DFT results

Crystal & Space group & Case & Functional & Result & lab value \\
\hline
rhombohedral MgHgZn$_{3}$S$_{5}$ & R3m, No. 160 & - & DFT-PBEsol & mass density 4.585 g/cm3; average nearest-neighbor distance ⟨d$_{NN}$⟩ 2.354 Å; cell parameter a 3.892 Å; cell parameter along the c axis 48.16 Å; average nearest-neighbor distance at the 4-coordinate Mg site 2.417 Å & - \\
orthorhombic Cu$_{2}$SnP$_{2}$Cl$_{2}$ & Fmm2, No. 42 & - & PBE+D3(BJ) & mass density 4.364 g/cm3; average nearest-neighbor distance ⟨d$_{NN}$⟩ 2.334 Å; cell parameter a 6.111 Å; b 7.870 Å; cell parameter along the c axis 11.98 Å; average nearest-neighbor distance at the 4-coordinate Sn site 2.717 Å & - \\
tetragonal CeBa$_{2}$NbO$_{6}$ & P4/mmm, No. 123 & - & DFT-PBE & mass density 6.191 g/cm3; average nearest-neighbor distance ⟨d$_{NN}$⟩ 2.254 Å; cell parameter a 4.318 Å; cell parameter along the c axis 8.682 Å; average nearest-neighbor distance at the 4-coordinate Ce site 2.159 Å & - \\
trigonal NaBSe$_{2}$ & P3m1, No. 156 & - & DFT (LDA) & mass density 3.976 g/cm3; average nearest-neighbor distance ⟨d$_{NN}$⟩ 2.162 Å; cell parameter a 3.562 Å; cell parameter along the c axis 7.287 Å; average nearest-neighbor distance at the 4-coordinate Na site 2.708 Å & - \\
Cr3Si-type Ta$_{3}$Si & - & - & DFT-r2SCAN & mass density 14.31 g/cm3; average nearest-neighbor distance ⟨d$_{NN}$⟩ 2.624 Å; cell parameter a 5.098 Å; average nearest-neighbor distance at the 14-coordinate Ta site 2.962 Å & Ta3Si (PTi3 type, P42/n): density 14.11 g/cm³ \\
trigonal InScAlN$_{3}$ & P3m1, No. 156 & - & DFT-PBEsol & mass density 4.762 g/cm3; average nearest-neighbor distance ⟨d$_{NN}$⟩ 1.999 Å; cell parameter a 3.393 Å; cell parameter along the c axis 16.01 Å; average nearest-neighbor distance at the 4-coordinate Sc site 2.064 Å & - \\
cubic cuprous oxide (Cu$_{2}$O) & Pn$\bar{3}$m, No. 224 & +4.5% strain applied along the [110] axis & DFT-PBEsol & mass density 6.210 g/cm3; average nearest-neighbor distance ⟨d$_{NN}$⟩ 1.841 Å; minimum distance from Cu to its nearest neighbors 1.840 Å; maximum first-shell Cu–neighbour separation r$_{max}$ 1.844 Å; mean transverse strain ε$_{trans}$ -2.282 % & unstrained Cu2O (cubic, Pn-3m): density 6.04 g/cm³ \\
orthorhombic ZrVSi$_{2}$ & Immm, No. 71 & - & DFT-PBEsol & mass density 5.381 g/cm3; average nearest-neighbor distance ⟨d$_{NN}$⟩ 2.559 Å; cell parameter a 3.570 Å; b 4.566 Å; cell parameter along the c axis 7.509 Å; average nearest-neighbor distance at the 12-coordinate Zr site 2.818 Å & - \\
monoclinic Zn$_{5}$Se$_{2}$Te$_{3}$ & Cm, No. 8 & - & DFT-r2SCAN & mass density 5.518 g/cm3; average nearest-neighbor distance ⟨d$_{NN}$⟩ 2.532 Å; cell parameter a 13.91 Å; b 4.205 Å; cell parameter along the c axis 10.28 Å; interaxial angle β in the conventional cell 119.7 ° & - \\
orthorhombic TaIr$_{2}$WO$_{8}$ & Cmm2, No. 35 & - & DFT-r2SCAN & mass density 10.70 g/cm3; average nearest-neighbor distance ⟨d$_{NN}$⟩ 1.962 Å; cell parameter a 6.578 Å; b 6.632 Å; cell parameter along the c axis 6.239 Å; average nearest-neighbor distance at the 6-coordinate Ir site 2.059 Å & - \\
monoclinic lead metastannate (PbSnO$_{3}$) & C2/m, No. 12 & - & DFT-PBE & mass density 8.236 g/cm3; average nearest-neighbor distance ⟨d$_{NN}$⟩ 2.161 Å; cell parameter a 13.14 Å; b 3.287 Å; cell parameter along the c axis 6.994 Å; interaxial angle β in the conventional cell 93.45 ° & PbSnO3 (phase not stated): density 8.1 g/cm³ \\
monoclinic Hf$_{3}$ZrN$_{4}$ & P2/m, No. 10 & - & DFT-PBEsol & mass density 12.39 g/cm3; average nearest-neighbor distance ⟨d$_{NN}$⟩ 2.238 Å & - \\
cubic InGaSb$_{2}$ & F$\bar{4}$3m, No. 216 & - & DFT-PBEsol & mass density 5.622 g/cm3; average nearest-neighbor distance ⟨d$_{NN}$⟩ 2.705 Å; cell parameter a 12.65 Å & - \\
monoclinic NbTiN$_{2}$ & C2, No. 5 & - & DFT-PBEsol & mass density 7.069 g/cm3; average nearest-neighbor distance ⟨d$_{NN}$⟩ 2.115 Å; cell parameter a 5.261 Å; b 9.133 Å; cell parameter along the c axis 5.256 Å; interaxial angle β in the conventional cell 109.6 ° & - \\
monoclinic ZrNb$_{3}$ & P2/m, No. 10 & - & DFT-PBEsol & mass density 8.323 g/cm3; average nearest-neighbor distance ⟨d$_{NN}$⟩ 2.827 Å; cell parameter a 2.930 Å; b 4.651 Å; cell parameter along the c axis 5.519 Å; interaxial angle β in the conventional cell 101.0 ° & - \\
hcp In & P63/mmc & - & DFT-PBE & mass density 6.860 g/cm3; average nearest-neighbor distance ⟨d$_{NN}$⟩ 3.355 Å; cell parameter a 3.446 Å; cell parameter along the c axis 5.404 Å; shortest In–X distance (X any atom) 3.355 Å & In (face-centred tetragonal, I4/mmm): density 7.3 g/cm³ (293 K) \\
trigonal LaBiAl$_{2}$O$_{6}$ & P$\bar{3}$m1, No. 164 & - & DFT-PBEsol & mass density 6.310 g/cm3; average nearest-neighbor distance ⟨d$_{NN}$⟩ 1.962 Å; cell parameter a 3.615 Å; cell parameter along the c axis 11.57 Å; average nearest-neighbor distance at the 6-coordinate Bi site 2.363 Å & - \\
LiF & Fm-3m & +1% biaxial strain in the (001) plane & DFT-PBE & mass density 2.545 g/cm3; average nearest-neighbor distance ⟨d$_{NN}$⟩ 2.013 Å; minimum distance from F to its nearest neighbors 2.013 Å; maximum first-shell F–neighbour separation r$_{max}$ 2.050 Å; out-of-plane strain ε$_{⊥}$ for the (001) orientation -0.803 % & unstrained LiF (cubic, Fm-3m): density 2.64 g/cm³ (298 K) \\
tetragonal CaSc$_{2}$ZrO$_{6}$ & P4/mmm, No. 123 & - & DFT-PBEsol & mass density 4.309 g/cm3; average nearest-neighbor distance ⟨d$_{NN}$⟩ 2.117 Å; cell parameter a 3.884 Å; cell parameter along the c axis 8.104 Å; average nearest-neighbor distance at the 4-coordinate Ca site 2.746 Å & - \\
monoclinic CoNi$_{3}$Ge$_{2}$Si$_{2}$ & Pm, No. 6 & - & DFT-PBEsol & mass density 7.337 g/cm3; average nearest-neighbor distance ⟨d$_{NN}$⟩ 2.288 Å; cell parameter a 5.283 Å; b 3.264 Å; cell parameter along the c axis 5.729 Å; interaxial angle β in the conventional cell 90.14 ° & - \\
L10 FeNi & P4/mmm, No. 123 & - & DFT-PBEsol & mass density 8.843 g/cm3; average nearest-neighbor distance ⟨d$_{NN}$⟩ 2.467 Å; cell parameter a 2.467 Å; cell parameter along the c axis 3.534 Å; average nearest-neighbor distance at the 12-coordinate Fe site 2.478 Å & a = 2.533, c = 3.582 Å (tetrataenite, tetraauricupride type, primitive tetragonal cell, Z=1); FeNi (tetrataenite, P4/mmm): density 8.28 g/cm³ \\
tetragonal MnFeNi$_{4}$Pd$_{2}$ & P$\bar{4}$m2, No. 115 & - & DFT-PBE & mass density 9.234 g/cm3; average nearest-neighbor distance ⟨d$_{NN}$⟩ 2.590 Å; cell parameter a 3.685 Å; cell parameter along the c axis 7.396 Å; average nearest-neighbor distance at the 12-coordinate Pd site 2.609 Å & - \\
cubic La$_{2}$FeTiS$_{6}$ & Fm$\bar{3}$m, No. 225 & - & DFT-PBEsol & mass density 5.085 g/cm3; average nearest-neighbor distance ⟨d$_{NN}$⟩ 2.419 Å; cell parameter a 9.084 Å; average nearest-neighbor distance at the 6-coordinate Fe site 2.204 Å & - \\
fcc cobalt & - & - & DFT-PBEsol & mass density 9.398 g/cm3; average nearest-neighbor distance ⟨d$_{NN}$⟩ 2.451 Å; cell parameter a 3.466 Å; average nearest-neighbor distance at the 12-coordinate Co site 2.451 Å & density 8.8 g/cm³ (fcc, 298 K), a = 3.544 Å (γ (β), face-centered cubic) \\